First-principles data

| crystal | symmetry | case | functional | remark | result |
|---|---|---|---|---|---|
| surface reaction CH3CHCH3* → CH3CCH3* + H* over η2-CuAl(001) (Al/Cu termination, b < c < a setting) | - | - | RPBE//rev-vdW-DF2 | - | barrier height from the adsorbed reactant to the transition state 1.62 eV |
| NbSi2 | P6222 | neutral Nb vacancy | r2SCAN | not checked against measurements | E_form vs. elemental bulk Nb 3.97 eV |
| TiO2 glass | - | reaction Ti-O + CH3OH → Ti-OCH3 + H-O of one molecule with one Ti-O bond, in the activated complex formed at one typical 1.95 Å bond, where the attacked Ti has 6 O ligands and the departing O binds 3 Ti at 107° and 135° to that bond | r2SCAN+rVV10 | a learned potential made the glass; other bonds change too; the attacked bond doesn't fully break; a higher saddle may lie on the way | Bader charge on the attacked Ti atom 2.26 e; net atomic charge of the leaving O from Bader analysis -1.27 e; q_Bader(O of the molecule) -1.23 e; Bader charge q(H) of the transferred atom 0.63 e |
| amorphous InGaZnO4 with a low mass density of 5.24 g cm⁻³ | - | O vacancy holding one H (charge 0; as H on metal; the missing O was bonded to 2 Ga and 1 Zn; nearest metals Zn at 1.6 Å, Ga at 1.9 Å, Ga at 2.7 Å, Zn at 2.8 Å and Zn at 3.6 Å) | HSE06 on r2SCAN geometries | not checked against measurements; a learned potential made the glass; this form is never the stable one in HSE06 | overall ESR hyperfine broadening from In, Ga and H nuclei (standard deviation σ) 106.8 mT; standard deviation σ of the entire In, Ga and H hyperfine pattern in ESR after removing the nucleus with the largest contribution 5.0 mT; spin participation ratio (as a fraction of a cell of about 170 atoms) 0.027 |
| wurtzite AlN co-doped with Li (2.08% of cation sites) and Hf (4.17% of cation sites) | - | no applied stress, one quasirandom Al45Hf2LiN48 supercell, single-domain homogeneous reversal by way of the h-BN-type structure | r2SCAN | not checked against measurements | transition-state energy for polarization switching, relative to the initial polar state 190.5 meV per formula unit; total energy change on polarization reversal with the dopant configuration frozen -2.0 meV per formula unit; spontaneous polarization P_s (half the switched charge along c) 131.1 μC/cm2 |
| H_i defect in amorphous In-Ga-Zn oxide, cation ratio In:Ga:Zn = 2:2:1 | - | 168-atom supercell, sample 4, E_F at the CBM, referenced to ½H2 | HSE06 (relaxed in HSE06) | a learned potential made the glass; not checked against measurements | minimum E_form over sites (q = -1, non-hydride structures omitted at q = -1) 0.33 eV |
| gaseous Me2S2 | - | name: dimethyl disulfide | binary-encounter-Bethe (BEB) theory on G0W0 levels//ωB97X-D3(BJ) | not checked against measurements | electron-impact total ionization cross section (TICS) at 70 eV 14.4 Å²; electron-impact total ionization cross section (TICS) at 100 eV 13.6 Å²; electron-impact total ionization cross section (TICS) at 200 eV 10.3 Å²; electron-impact total ionization cross section (TICS) at 500 eV 5.83 Å²; electron-impact total ionization cross section (TICS) at 1000 eV 3.48 Å² |
| ordered Hf0.5Zr0.5O2 | Pc | Ga–C complex (Ga_Hf–C_O), ordered alloy, lowest-energy configuration for each charge state | r2SCAN | not checked against measurements | minimum eigenvalue of the elastic dipole tensor P(q = -3), electron chemical potential at the VBM (positive for a defect that expands the host) 4.6 eV; intermediate principal value of the elastic dipole tensor (positive = expansive) for charge state -3, Fermi level at the VBM 16.1 eV; P_max(q = -3, E_F = E_VBM), largest eigenvalue of the elastic dipole tensor (positive = expansion) 20.9 eV |